Computed values

Calculations on the band of the O-H stretch of weakly hydrogen-bonded OH bonded to Si (one mode per cell) at the reacting site before the step O-SiMe3* + GaMe3 → O-GaMe2* + SiMe4 (earlier: SiMe3(NMe2) binds at O-H and loses NMe2 as HNMe2) on α-cristobalite SiO2(101) with 4.9 single silanols per nm² (1.6 nm² cell) with r2SCAN+rVV10 (remark: such values missed their lab check in r2SCAN+rVV10; rough for a hydrogen-bonded group) yield an anharmonic wavenumber (Morse estimate) of 3565 cm-1.